{"compound": "m-Hf0.5Zr0.5O2 (001) slab in vacuum (P21/c, 6 cation layers)", "system": "Hf and Zr in alternate planes, 2×1 cell, bare, doped with 2 N for O and 1 O vacancy per 53 Å² cell, dopants in the outermost cation layer at the face with the lower vacuum level before doping", "method": "r2SCAN+rVV10", "remark": "this method missed its lab check; the doped film is only metastable with the dopants in the middle", "ΔE_seg referenced to the centre of the slab (negative favours segregation) [eV per N]": -0.652}
{"compound": "polar o-phase (Pca21) HfO2 (111) film with 6 layers of metal ions and vacuum on both sides", "system": "polar axis c, with 1 × (OH⁻ added on the positive face and H⁺ added on the negative face), doped with 2 N for O and 1 O vacancy per 45 Å² cell, dopants in the outermost cation layer at the polarization's negative face", "method": "LDA on r2SCAN+rVV10 geometries", "remark": "the same calculation in r2SCAN+rVV10 missed its lab check; includes a lasting rearrangement of the host; the doped film is only metastable with the dopants in the middle", "ΔE_seg referenced to the centre of the slab (negative favours segregation) [eV per N]": -0.655}
{"compound": "isolated TiO2(101) slab of 6 cation layers cleaved from bulk anatase (I41/amd)", "system": "2×1 cell, bare, doped with 1 N for O and 1 F for O per 39 Å² cell, dopants in the second cation layer", "method": "LDA on r2SCAN+rVV10 geometries", "remark": "the same calculation in r2SCAN+rVV10 missed its lab check", "ΔE_seg referenced to the centre of the slab (negative favours segregation) [eV per N]": 0.031}
{"compound": "m-ZrO2 (001) slab in vacuum (P21/c, 6 cation layers)", "system": "2×1 cell, bare, doped with 1 N for O and 1 F for O per 54 Å² cell, dopants in the outermost cation layer", "method": "PBEsol on r2SCAN+rVV10 geometries", "remark": "the same calculation in r2SCAN+rVV10 missed its lab check", "ΔE_seg referenced to the centre of the slab (negative favours segregation) [eV per N]": -0.785}